Computed values

We ran r2SCAN meta-GGA on a Si vacancy near the interface of Si3N4 on Si(001) (3.8 Å into the Si from interface 1, at a site bonded to 4 Si, Fermi level at the VBM of Si, against Si) (remark: one site in one model; the defect moves or rebonds away from this site; includes a wider rearrangement of the stack; its rebonding leaves an atom further out short of a bond; not converged with the cell's size; not checked against measurements) and found that its E^f (q = -1) is 3.38 eV.

We ran optB88-vdW//rev-vdW-DF2 on CH3C(CH3)NC(CH3)NCH(CH2)CH2 adsorbed on Al-terminated NiAl(100) (remark: the same calculation in rev-vdW-DF2 missed its lab check) and found that its ΔEf (vs. CH₄(g), NH₃(g), H₂(g)) is 3.96 eV.

When Cl_O in amorphous Ga-Zn oxide (Ga:Zn = 5:1) (on a threefold O site with Ga neighbors at 1.79, 1.88 and 1.91 Å in the pristine host, Fermi energy at the conduction band edge, with respect to ½Cl₂ and ½O₂) is calculated with HSE06 hybrid DFT (remark: a learned potential made the glass; not checked against measurements; one site in one model), the defect formation energy E^f[X^q] for q = +1 is 3.47 eV.

We ran HSE06+D3(BJ) on a W vacancy near the interface of amorphous Al2O3 on monolayer WSe2 (3.2 Å into the monolayer WSe2 from interface 2, at a site bonded to 6 Se, Fermi level at the VBM of monolayer WSe2, against bcc W) (remark: one site in one model; a hybrid's energy for a metal is a doubtful reference; not checked against measurements) and found that its E^f (q = +1) is 6.17 eV and its E^f (q = 0) is 6.05 eV.

When CH₂ on Ru(0001) with 2.9 preadsorbed PF₃ per nm² (simulation cell of 1.02 nm² in the surface plane) is calculated with rev-vdW-DF2 (remark: this method missed its lab check on clean surfaces), the E_f (vs. CH₄(g), H₂(g)) is 0.44 eV and the adsorption energy penalty vs. the clean surface (positive = weaker binding) is 0.04 eV.

We ran r²SCAN+rVV10//rev-vdW-DF2 on COOH adsorbed on the (211) face of rhodium with an existing adlayer of 1.7 acac/nm² (1.78 nm² cell, acac: acetylacetonate) (remark: the same calculation in rev-vdW-DF2 missed its lab check on clean surfaces; the slab's lower magnetic state isn't used) and found that its ΔEf (vs. H₂O(g), CH₄(g), H₂(g)) is 0.74 eV.

We ran optB88-vdW//rev-vdW-DF2 on CH₃CHOH on Mo(110) with 4.5 preadsorbed N(CH₃)₂ per nm² (simulation cell of 1.12 nm² in the surface plane) (remark: the same calculation in rev-vdW-DF2 missed its lab check on clean surfaces; the layer rearranges into a higher form than its reference, and a lower one may exist) and found that its ΔEf (vs. CH₄(g), H₂O(g), H₂(g)) is 1.73 eV and its adsorption energy penalty vs. the clean surface (positive = weaker binding) is 0.76 eV.

We ran r2SCAN meta-GGA on V_Ga near the interface of Si₃N₄ on the polar faces of Al₀.₂₅Ga₀.₇₅N (3.2 Å into the Al0.25Ga0.75N from interface 1, the metal face, (0001), of Al0.25Ga0.75N against Si3N4, at a site bonded to 4 N, Fermi level at the VBM of Al0.25Ga0.75N, against α-Ga) (remark: one site in one model; the defect moves or rebonds away from this site; includes a wider rearrangement of the stack; not checked against measurements) and found that its E^f (q = +2) is 6.76 eV.

We ran r2SCAN meta-GGA on Ga_Hf near the a-HfO₂/a-InGaZn₄O₇ interface (1.2 Å into the amorphous HfO2 from interface 2, at a site bonded to 6 O, Fermi level at the VBM of amorphous InGaZn4O7, against α-Ga and hcp Hf) (remark: one site in one model; not converged with the cell's size; not checked against measurements) and found that its E^f (q = -1) is 6.97 eV.

We ran RPBE//rev-vdW-DF2 on SiH3SiHSiH3 adsorbed on Si-terminated tetragonal MoSi2(112) precovered with 6.5 Br per nm² (1.24 nm² cell) (remark: the same calculation in rev-vdW-DF2 missed its lab check on clean surfaces; the surface itself rearranges; the layer rearranges into a higher form than its reference, and a lower one may exist; the layer has a lower arrangement that the search missed) and found that its E_f (vs. SiH₄(g), H₂(g)) is 1.52 eV and its adsorption energy penalty vs. the clean surface (positive = weaker binding) is 1.79 eV.

We ran RPBE//rev-vdW-DF2 on AlBrCl adsorbed on the ZrAl₃(110) surface, D0₂₃ structure, Al-terminated (remark: the same calculation in rev-vdW-DF2 missed its lab check) and found that its formation energy relative to Al(s), HBr(g), HCl(g) and H₂(g) is -2.89 eV.

We ran PBEsol on r²SCAN geometries on a neutral hafnium monovacancy (VHf) in cubic HfC (hafnium carbide) (Fm-3m, #225) (remark: not checked against measurements; the vacancy reconstructs) and found that its E_f (bulk Hf reference) is 9.01 eV.